Computed values

Task: estimate the PBEsol (partly with r²SCAN force constants) + T-matrix and Boltzmann transport result for a Fe_C center in 4H-silicon carbide (P6_3mc) (4H, quasi-cubic C site (k), defect charge +1, 1 unpaired electron, Fe relaxed away from the site, vacancy–interstitial-like, phonon–free-carrier scattering neglected, defect density 1e20 cm⁻³) (remark: the same calculation in r2SCAN missed its lab check on dopants that give free carriers; the defect's scattering is probably a little low; leaves out scattering by the defect's spin or reorientation; may not be converged in the phonon mesh; from a small supercell, whose images affect the defect strongly).
Answer: lattice thermal conductivity at 300 K (perpendicular to c) 123 W/(m K) and lattice thermal conductivity at 300 K (along c) 114 W/(m K)

Task: estimate the PBEsol (partly with r²SCAN force constants) + T-matrix and Boltzmann transport result for a Rh_Si center in β-silicon nitride (+1 charge state, 1 × 10²⁰ defects per cm³, excluding scattering by free carriers, isotropic average) (remark: the same calculation in r2SCAN missed its lab check on dopants that give free carriers; may not be converged in the phonon mesh; this method makes the pure crystal's conductivity far too high).
Answer: lattice thermal conductivity at 300 K (with only the defect's mass change) 80.0 W/(m K)

Task: estimate the r²SCAN + T-matrix and Boltzmann transport result for a Fe_Al center in aluminum antimonide (F-43m) (1 × 10^20 defects per cm^3, each with charge -1 and 4 unpaired electrons, no phonon scattering by free carriers) (remark: this method missed its lab check on dopants that give free carriers; the defect's scattering is probably a little low; leaves out scattering by the defect's spin or reorientation).
Answer: lattice thermal conductivity at 300 K (free paths limited by boundaries to 20 nm) 4.84 W/(m K), lattice thermal conductivity at 300 K (free paths limited by boundaries to 100 nm) 10.8 W/(m K) and lattice thermal conductivity at 300 K (free paths limited by boundaries to 1000 nm) 21.5 W/(m K)

Task: estimate the HSE06 (partly with r²SCAN force constants) + T-matrix and Boltzmann transport result for a P_O center in bixbyite indium(III) oxide (q = +3, P relaxed into a vacancy–P_i-like complex, phonon–electron scattering omitted, n_def = 1 × 10^20 cm^-3) (remark: the same calculation in r2SCAN missed its lab check on dopants that give free carriers).
Answer: lattice thermal conductivity at 300 K (with only the defect's mass change) 12.7 W/(m K)